First-principles data

AlClF adsorbed on Al/Ir-terminated IrAl(110) | rev-vdW-DF2 | shortest interfacial Al–Ir bond, adsorbate Al to surface Ir 2.53 angstrom | shortest Al(adsorbate)–Al(surface) bond length 2.71 angstrom | shortest interfacial F–Al bond, adsorbate F to surface Al 1.92 angstrom | length of the Al–Cl bond in the adsorbed state 2.10 angstrom | length of the Al–F bond in the adsorbed state 1.81 angstrom